First-principles data

Cu2O(100) with 5.6 bridging OH per nm² (a model of copper's native oxide), reaction CoCp2 → Co(C5H5)* + C5H5* (CoCp2 = bis(cyclopentadienyl)cobalt), 1.43 nm² cell, gas at 10 Pa; transition-state theory on HSE06-D3(BJ)//r2SCAN+rVV10 (remark: r2SCAN+rVV10 missed its lab check on sticking probabilities; a higher saddle may lie on the way; a lower path may exist; a spin crossing wasn't calculated; its electronic state is in doubt; the product can fall back, so it assumes a further step that takes 1 s; with estimated vibrations); log10(r_net / s⁻¹) per site at 150 °C, competing reactions neglected -16.6; log10(r_net / s⁻¹) per site at 250 °C, competing reactions neglected -16.1; log10(r_net / s⁻¹) per site at 350 °C, competing reactions neglected -15.8; log10(r_net / s⁻¹) per site at 450 °C, competing reactions neglected -15.5
antipolar Pbca phase of Hf₀.₅Zr₀.₅O₂ with 12.5% cation-site Al and 6.25% anion-site F substitution, stress-free, one quasi-random Hf14Zr14Al4O60F4 cell; PBEsol (remark: not checked against measurements); short lattice constant of the pseudocubic cell 4.993 Å; intermediate pseudocubic lattice parameter 5.044 Å; max(a_pc, b_pc, c_pc) 5.201 Å
LaF₃(0001), reaction La(OCH3)* + F* + Si(CH3)3(OCH3)(g) → La(OCH3)2* + SiF(CH3)3(g) at a top La atom (originally bonded to 9 F), 1.33 nm² cell; RPBE//r2SCAN+rVV10 (remark: not checked against measurements); energy change on ligand uptake 0.14 eV
hydroxylated monoclinic ZrO2(-111), with 4.5 bridging OH per nm², bis(ethylcyclopentadienyl)ruthenium adsorbed on a full inhibitor layer of butylphosphonic acid (bound by BuPO3H2 + OH* → PC4H10O3* + H2O; 4.5 per nm²), less one molecule per cell,, 1.33 nm² cell; r2SCAN+rVV10 (remark: the reference layer relaxed to a lower form); shortest H···H distance between the molecule and an inhibitor 2.05 Å; Δz of the precursor's Ru from the undisturbed layer's top heavy atom, positive above it 0.6 Å; net molecular charge in the adsorbed state (Bader partitioning) 0.02 e
HfO₂(-111) (monoclinic, hydroxylated, 2.3 terminal OH nm⁻² + 2.3 bridging OH nm⁻²), Si atom (in ClSi; bonded to Cl, and to 2 O of the surface) of reacted SiCl2 (split into ClSi (on Hf and O) and Cl (on Hf)), coverage 0.76 per nm²; r2SCAN ΔSCF on r2SCAN+rVV10 geometries (remark: its lab check passed, but had no case like this; other products may be lower); binding energy E_b of the silicon 2p3/2 level with respect to the vacuum level of the surface without adsorbates (calibrated to one measured line) 106.65 eV
cyclo[C(CH₃)(SiI)CHCHCHCH]* decomposition to adsorbed methylcyclopentadienyl and SiI* over Si-terminated PtSi(011) (indexed with b < a < c); harmonic transition-state theory on RPBE//rev-vdW-DF2 (remark: the saddle is mainly another motion than the bond's breaking; further bonds break past the saddle); lg(k_fwd/s⁻¹) at 200 °C 5.3; lg(k_fwd/s⁻¹) at 300 °C 6.7; lg(k_fwd/s⁻¹) at 400 °C 7.7; base-10 logarithm of the per-site reverse rate constant in s⁻¹ at 300 °C and unit coverages 2.9
amorphous indium zinc oxide with an atomic In:Zn ratio of 1:2, O vacancy (charge +1; the missing O was bonded to 1 In and 3 Zn; nearest metals Zn at 1.9 Å, Zn at 2.5 Å, In at 2.5 Å, Zn at 2.7 Å and Zn at 3.0 Å); LAK on r2SCAN geometries (remark: not checked against measurements; a learned potential made the glass; this form is never the stable one in HSE06); rms width of the whole ESR spectrum from In, Ga and H hyperfine coupling 174.3 mT; root-mean-square width of the entire electron spin resonance spectrum arising from indium, gallium and hydrogen hyperfine interactions (neglecting the nucleus that broadens it most) 3.9 mT; spin participation number divided by the number of atoms in the cell (N ≈ 160) 0.061
Mo3Si (space group Pm-3n), antisite disorder, long-range order parameter 0.89, where 1 is ordered and 0 random, atoms at rest, averaged over directions; r2SCAN + Kubo-Greenwood on PBEsol geometries (remark: not checked against measurements); ρ_0 67.6 μΩ cm